First-principles data

In3GaSe3S [P3m1, No. 156] (+1.2% biaxial strain in the (0001) plane) was studied in PBE+D3(BJ), where its calculated band gap equals 0.18 eV.